DFT results

- L10 VPt, (101) surface, d_slab = 6.6 Å: MEAM (force field) E_surf 2.33 J/m2
- BaMgBi₂ (space group P4/nmm, #129), (100) surface, d_slab = 4.7 Å: MACE-MPA-0 (machine-learned potential) E_surf 0.44 J/m2
- Ta₃W₂Ru (space group P4/mmm, #123), (110) surface, d_slab = 9.0 Å: r²SCAN E_surf 3.06 J/m2
- NaCl-type LiI, (110) surface, d_slab = 10.5 Å: PBEsol E_surf 0.24 J/m2